DFT results

## B1 MgO, Fe_Mg, charge +2, spin 2, about D4h symmetry, nucleus: Mg with 6 O at 2.06 to 2.14 Å, 3.01 Å from the atom with the most spin, mean of 4 alike
DD-PBE0 on HSE06 geometries results
remark: the isotropic part lacks core polarization
²⁵Mg isotropic hyperfine coupling constant: -0.36 MHz
anisotropic ²⁵Mg hyperfine coupling constant b (A∥ = a + 2b): -0.19 MHz